First-principles data

[MACE-MPA-0 (machine-learned potential)] ReMoW2S8 (Pmm2), Ta dopant on a W site (site 1 of 2), site fraction 1/4 (remark: doubtful: it includes the strain energy of another functional's geometry): substitution energy = -0.95 eV
[r2SCAN+D3(BJ)] ZrTiH2 (Pmmm), neutral Zr-on-Ti antisite, 32-atom cell: density of states within about 0.4 eV of the Fermi level = 0.525 states/eV per atom